Q: What does PBE+D2 give for FeMnTi2 (P4/mmm) (+0.75% biaxial strain in the (001) plane)?
A: The density of states within about 0.2 eV of the Fermi level is 0.620 states/eV per atom, the mean Fermi velocity is 3.919 10⁵ m/s, the spin polarisation near the Fermi level is -47.64 % and the largest spin moment on one atom is 0.777 μB.

Q: What does DFT-PBE give for C2Ge2PbSi3 (Cmm2) (-3% uniaxial strain along [001])?
A: The density of states within about 0.2 eV of the Fermi level is 0.312 states/eV per atom, the energy relative to the unstrained cell is 4.318 meV/atom and the uniaxial stress, positive in tension is -2.713 GPa.

Task: estimate the DFT-PBE result for CaNb2O6Ta (Cm) (on the lattice of BaTaNb2O6) (remark: doubtful: a control may not isolate what it is meant to, or may not be quite as described).
Answer: density of states within about 0.2 eV of the Fermi level 0.303 states/eV per atom

Task: estimate the vdW-DF-cx result for CrMoN2 (Pmm2) (-0.5% biaxial strain in the (001) plane).
Answer: density of states within about 0.2 eV of the Fermi level 0.613 states/eV per atom, mean Fermi velocity 3.580 10⁵ m/s, energy relative to the unstrained cell 1.209 meV/atom and mean in-plane stress, positive in tension -4.358 GPa

Task: estimate the DFT (LDA) result for LaY (R3m) (-0.5% biaxial strain in the (0001) plane).
Answer: density of states within about 0.2 eV of the Fermi level 1.359 states/eV per atom, energy relative to the unstrained cell 0.382 meV/atom and mean in-plane stress, positive in tension -0.425 GPa

Q: What does DFT-r2SCAN give for AlNb (P4/mmm)?
A: The density of states within about 0.2 eV of the Fermi level is 0.516 states/eV per atom and the mean Fermi velocity is 5.563 10⁵ m/s.

Task: estimate the PBE+U result for AgInV2O6 (P4/mmm).
Answer: density of states within about 0.2 eV of the Fermi level 0.268 states/eV per atom and spin polarisation near the Fermi level 63.74 %

Task: estimate the DFT-PBE result for hcp magnesium (at 1.5 GPa).
Answer: density of states within about 0.2 eV of the Fermi level 0.421 states/eV per atom, Drude plasma energy (mean over directions) 7.727 eV, Drude plasma energy (in the basal plane) 7.549 eV, Drude plasma energy (along c) 8.073 eV, resistivity times mean free path, ρλ (mean over directions) 9.454 10⁻¹⁶ Ω m² and resistivity times mean free path, ρλ (in the basal plane) 9.760 10⁻¹⁶ Ω m²

Q: What does DFT-PBEsol give for CoNi2PtSi4 (Pm) (-2% biaxial strain in the (001) plane)?
A: The density of states within about 0.2 eV of the Fermi level is 0.291 states/eV per atom, the energy relative to the unstrained cell is 11.08 meV/atom and the mean in-plane stress, positive in tension is -7.218 GPa.

Q: What does DFT-PBEsol give for In3O6Ti (R3)?
A: The density of states within about 0.2 eV of the Fermi level is 0.320 states/eV per atom, the spin polarisation near the Fermi level is 38.66 %, the shear modulus (Hill average) is 54.50 GPa, the Young's modulus (Hill average) is 146.1 GPa, the elastic constant C11 is 269.1 GPa and the elastic constant C12 is 151.1 GPa.

Task: estimate the DFT-r2SCAN result for AgAuTa2 (Pmmm).
Answer: density of states within about 0.2 eV of the Fermi level 0.683 states/eV per atom and mean Fermi velocity 5.265 10⁵ m/s

Q: What does DFT-PBE give for SrAl2PbO6 (P4/mmm) (at 2 GPa)?
A: The density of states within about 0.2 eV of the Fermi level is 0.500 states/eV per atom.

Task: estimate the DFT-PBEsol result for Zr2Fe (I4/mcm).
Answer: density of states within about 0.2 eV of the Fermi level 0.975 states/eV per atom

Q: What does DFT-PBEsol give for Cu6GeZn (P-6m2)?
A: The density of states within about 0.2 eV of the Fermi level is 0.303 states/eV per atom.

Q: What does DFT-PBEsol give for C3Ge2Si5 (P3m1)?
A: The density of states within about 0.2 eV of the Fermi level is 0.209 states/eV per atom.

Task: estimate the DFT-PBEsol result for Br3Ca2PSn (P4/mmm) (+1.5% uniaxial strain along [100]).
Answer: density of states within about 0.2 eV of the Fermi level 0.129 states/eV per atom, energy relative to the unstrained cell 1.669 meV/atom and uniaxial stress, positive in tension 1.224 GPa